First-principles data

compound & case & theory & remark & interatomic potential at 0.25 Å [eV] & interatomic potential at 0.3 Å [eV] & interatomic potential at 0.35 Å [eV] & interatomic potential at 0.4 Å [eV] & interatomic potential at 0.45 Å [eV] & interatomic potential at 0.5 Å [eV] \\
\hline
neutral Na atom interacting with a neutral Tl atom in vacuum & lowest state found, E(AB) − E(A) − E(B) & scalar-relativistic PBE0 & not checked against measurements & 8499.8 & 5462.0 & 3689.3 & 2587.4 & 1858.7 & 1356.6 \\